Calculated properties

| Crystal | Method | Remark | Result |
|---|---|---|---|
| cubic AlSb(110) grown on orthorhombic SrCaSi(100) | r2SCAN+rVV10 with HSE06 band edges | - | valence-band offset (AlSb minus SrCaSi) -0.141 eV; conduction-band offset (AlSb minus SrCaSi) 0.572 eV |
| cubic LiBr(100) grown on orthorhombic CdP$_2$(100) | r2SCAN+rVV10 with HSE06 band edges | - | valence-band offset (LiBr minus CdP$_2$) -2.09 eV; conduction-band offset (LiBr minus CdP$_2$) 1.92 eV |
| tetragonal PrOI(001) grown on rhombohedral InGaZnO$_4$(11-20) | r2SCAN+rVV10 with HSE06 band edges | 4f levels left out | valence-band offset (PrOI minus InGaZnO$_4$) 0.0415 eV; conduction-band offset (PrOI minus InGaZnO$_4$) 1.38 eV |
| cubic SiGe(110) grown on trigonal Si$_3$N$_4$(10-10) | r2SCAN+rVV10 with HSE06 band edges | - | valence-band offset (SiGe minus Si$_3$N$_4$) 2.23 eV; conduction-band offset (SiGe minus Si$_3$N$_4$) -2.91 eV |
| cubic SrCl$_2$(110) grown on orthorhombic ScAlO$_3$(100) | r2SCAN+rVV10 with HSE06 band edges | - | valence-band offset (SrCl$_2$ minus ScAlO$_3$) 0.0491 eV; conduction-band offset (SrCl$_2$ minus ScAlO$_3$) 0.161 eV |
| P-4m2 AlInAs2(100) [zincblende (110)] on F-43m BN(110) | r2SCAN+rVV10 with HSE06 band edges | - | valence-band offset (AlInAs$_2$ minus BN) 2.73 eV; conduction-band offset (AlInAs$_2$ minus BN) -1.66 eV |
| cubic SrSe(100) grown on tetragonal Zr$_3$GeO$_8$(001) | r2SCAN+rVV10 with HSE06 band edges | - | valence-band offset (SrSe minus Zr$_3$GeO$_8$) 3.03 eV; conduction-band offset (SrSe minus Zr$_3$GeO$_8$) 0.254 eV |
| cubic KMgF$_3$(100) grown on cubic SrTiO$_3$(100), fit 3 | r2SCAN+rVV10 with HSE06 band edges | - | valence-band offset (KMgF$_3$ minus SrTiO$_3$) -2.36 eV; conduction-band offset (KMgF$_3$ minus SrTiO$_3$) 4.10 eV |
| cubic NaCl(100) grown on cubic Ge(100) | r2SCAN+rVV10 with HSE06 band edges | - | valence-band offset (NaCl minus Ge) -4.45 eV; conduction-band offset (NaCl minus Ge) 1.57 eV |
| trigonal CaI$_2$(0001) grown on orthorhombic ZrGeTe$_4$(010) | r2SCAN+rVV10 with HSE06 band edges | - | valence-band offset (CaI$_2$ minus ZrGeTe$_4$) -2.14 eV; conduction-band offset (CaI$_2$ minus ZrGeTe$_4$) 1.50 eV |
| tetragonal SeO$_2$(100) grown on trigonal MgAl$_2$C$_2$(10-11) | r2SCAN+rVV10 with HSE06 band edges | - | valence-band offset (SeO$_2$ minus MgAl$_2$C$_2$) -3.16 eV; conduction-band offset (SeO$_2$ minus MgAl$_2$C$_2$) -0.670 eV |
| P63/mmc WSe2(0001) on I41/a BaWO4(001) | r2SCAN+rVV10 with HSE06 band edges | - | valence-band offset (WSe$_2$ minus BaWO$_4$) 2.93 eV; conduction-band offset (WSe$_2$ minus BaWO$_4$) -1.87 eV |
| cubic NaH(100) grown on cubic Ca$_3$BiN(100) | r2SCAN+rVV10 with HSE06 band edges | - | valence-band offset (NaH minus Ca$_3$BiN) -3.16 eV; conduction-band offset (NaH minus Ca$_3$BiN) 1.02 eV |
| cubic ZnSe$_2$(110) grown on hexagonal MoTe$_2$(0001) | r2SCAN+rVV10 with HSE06 band edges | - | valence-band offset (ZnSe$_2$ minus MoTe$_2$) 0.00813 eV; conduction-band offset (ZnSe$_2$ minus MoTe$_2$) 0.452 eV |
| hexagonal GaN(0001)A grown on hexagonal MoSe$_2$(0001) | r2SCAN+rVV10 with HSE06 band edges | - | valence-band offset (GaN minus MoSe$_2$) -0.391 eV; conduction-band offset (GaN minus MoSe$_2$) 1.41 eV |
| trigonal SiO$_2$(10-10) grown on tetragonal Bi$_2$MgO$_6$(101) | r2SCAN+rVV10 with HSE06 band edges | - | valence-band offset (SiO$_2$ minus Bi$_2$MgO$_6$) -1.34 eV; conduction-band offset (SiO$_2$ minus Bi$_2$MgO$_6$) 5.45 eV |
| cubic BaS(100) grown on monoclinic Y$_2$SiO$_5$(10-1) | r2SCAN+rVV10 with HSE06 band edges | - | valence-band offset (BaS minus Y$_2$SiO$_5$) 1.99 eV; conduction-band offset (BaS minus Y$_2$SiO$_5$) -1.51 eV |
| tetragonal ZnSnAs$_2$(100) grown on orthorhombic As$_2$O$_5$(100) | r2SCAN+rVV10 with HSE06 band edges | - | valence-band offset (ZnSnAs$_2$ minus As$_2$O$_5$) 3.54 eV; conduction-band offset (ZnSnAs$_2$ minus As$_2$O$_5$) 0.398 eV |
| P-4m2 CdZnTe2(100) [zincblende (110)] on Pnma CaZrO3(100) | r2SCAN+rVV10 with HSE06 band edges | - | valence-band offset (CdZnTe$_2$ minus CaZrO$_3$) 2.95 eV; conduction-band offset (CdZnTe$_2$ minus CaZrO$_3$) -1.15 eV |
| cubic Xe(100) grown on rhombohedral SrCN$_2$(01-12) | r2SCAN+rVV10 with HSE06 band edges | - | valence-band offset (Xe minus SrCN$_2$) -2.99 eV; conduction-band offset (Xe minus SrCN$_2$) -0.429 eV |
| tetragonal CaCrO$_4$(100) grown on hexagonal GaS(0001) | r2SCAN+rVV10 with HSE06 band edges | - | valence-band offset (CaCrO$_4$ minus GaS) -2.49 eV; conduction-band offset (CaCrO$_4$ minus GaS) -1.21 eV |
| cubic BaF$_2$(111) grown on rhombohedral MoS$_2$(0001) | r2SCAN+rVV10 with HSE06 band edges | - | valence-band offset (BaF$_2$ minus MoS$_2$) -3.42 eV; conduction-band offset (BaF$_2$ minus MoS$_2$) 4.00 eV |
| trigonal SiO$_2$(10-11) grown on orthorhombic Si$_2$CN$_4$(100), fit 2 | r2SCAN+rVV10 with HSE06 band edges | - | valence-band offset (SiO$_2$ minus Si$_2$CN$_4$) -2.20 eV; conduction-band offset (SiO$_2$ minus Si$_2$CN$_4$) -0.108 eV |
| hexagonal GaN(10-10) grown on rhombohedral NaNO$_3$(10-14), fit 2 | r2SCAN+rVV10 with HSE06 band edges | - | valence-band offset (GaN minus NaNO$_3$) 2.38 eV; conduction-band offset (GaN minus NaNO$_3$) 0.451 eV |